Calculated properties

r²SCAN+rVV10 gives the reaction Si2H6(g) → SiH3* + SiH3* (dissociative adsorption; SiH3 goes to the Ge atom and SiH3 to the Si atom) at two bonded surface atoms (bare Si and bare Ge) on otherwise H-passivated Si(110) surface (slab model with a 1.25 nm² lateral cell) a Si-Ge internuclear distance across the new bond in the optimized product structure of 2.40 angstrom and a r(Si-Si), bond formed, in the product geometry of 2.36 angstrom.